rhombohedral Y₃Sc₂In₂N₇ (space group R3̄m, rhombohedral) was studied in DFT-PBEsol, where its stiffness matrix element C13 equals 95.97 GPa, its stiffness matrix element C33 equals 342.6 GPa, its stiffness matrix element C44 equals 93.62 GPa, its Hill-averaged Poisson ratio equals 0.253, its longitudinal wave velocity of the polycrystalline aggregate equals 7.197 km/s and its speed of sound (shear waves, polycrystal) equals 4.140 km/s.